Simulation summary

We ran GGA-PBE on Zn2AsBr (space group R-3m, no. 166) and found that its density of states within about 0.2 eV of the Fermi level is 0.201 states/eV per atom, its mean Fermi velocity is 7.036 10⁵ m/s, its elastic constant C11 is 75.59 GPa, its elastic constant C12 is 55.96 GPa, its elastic constant C13 is 38.35 GPa and its elastic constant C33 is 93.51 GPa.